Y3ZrSb4 (space group Cmmm) by r²SCAN+rVV10 => volume-normalized absorption cross section of a small nanosphere in water (400–700 nm) 13 μm²/μm³, volume-normalized absorption cross section of a small nanosphere in water (700–1350 nm) 6.3 μm²/μm³
C22H12MnO8 (space group P-1) by r²SCAN+rVV10 => average manganese spin moment with its induced spin polarisation included 5 μB
YNi3Si3 (space group I4/mmm) by r2SCAN meta-GGA => N(EF) 0.36 per eV per atom
BaMgAu2Al (space group I-4m2) by r2SCAN meta-GGA => Mg quadrupolar coupling magnitude 3.68 MHz, highest Mg NQR frequency 1.11 MHz, EFG tensor eigenvalue Vzz for Al -0.72 ×10²¹ V/m², (Vxx − Vyy)/Vzz at the Al site 0.00, Al quadrupolar coupling magnitude 2.55 MHz, highest Al NQR frequency 0.765 MHz
RbKMg2Bi2 (space group P4mm) by r²SCAN shifted to the HSE06 gap + spin-orbit coupling => n∞ 3.08, ε_inf 9.49, refractive index n (λ = 589 nm) 3.55, double refraction at long wavelengths 0.193, refractive-index anisotropy at 589 nm 0.158, threshold energy for direct absorption of 1 per micrometer 0.65 eV
Ta2MnCoIr2Zn2 (space group P-4m2) by r2SCAN meta-GGA => ⟨q_Bader⟩(Ta) 1.30 e, ⟨q_Bader⟩(Mn) 0.38 e, ⟨q_Bader⟩(Co) -0.12 e, ⟨q_Bader⟩(Ir) -1.67 e, ⟨q_Bader⟩(Zn) 0.24 e
SrSbAs (space group Cmm2) by r²SCAN+rVV10 => ε1 at 633 nm -5.8, dielectric loss factor ε″ at 633 nm wavelength 12
C18H17NO3S (space group P-1) by r²SCAN+rVV10 => distance to the convex hull 216 meV per atom, cohesive energy 5.01 eV per atom, density 1.49 g/cc
CaTiNbIr2 (space group I-4m2) by r2SCAN meta-GGA => N(EF) 0.57 per eV per atom
Ca2CuNSe (space group P4/mmm) by r²SCAN shifted to the HSE06 gap => n⊥c (λ = 589 nm) 2.68, refractive index for 589 nm light polarised parallel to the c-axis 2.97
CuAu6In (space group P4/mmm) by r2SCAN meta-GGA => ε″ (interband, 0.5 eV) 74, ε″ (interband, 0.75 eV) 24, ε″ (interband, 1 eV) 9.4, ε″ (interband, 1.25 eV) 4.9, ε″ (interband, 1.5 eV) 3.2, ε″ (interband, 2 eV) 3.6
NaTl2F7 (space group R-3m) by r2SCAN meta-GGA => distance to the convex hull 28 meV per atom, cohesive energy 3.34 eV per atom, density 6.82 g/cc, E_form (SOC) -2.172 eV per atom